DFT results

| crystal | system | functional | remark | harmonic wavenumber [cm-1] |
|---|---|---|---|---|
| α-cristobalite SiO2(101) surface with 4.9 single silanol groups per nm² | band of the bend of OH bonded to Si (mixed with the symmetric Si-O stretch of OH bonded to Si; the 3rd highest in wavenumber of 3 such; one mode per cell) at the reacting site after the step Si-O-H* + HfCl4 → Si-O-HfCl3* + HCl (earlier: SiCl4 binds at O-H and loses Cl as HCl, then H2O replaces the grafted group's Cl with OH, releasing HCl (three times)), 1.6 nm² cell | GGA-PBEsol | such values missed their lab check in r2SCAN+rVV10; the product may have lower forms | 782 |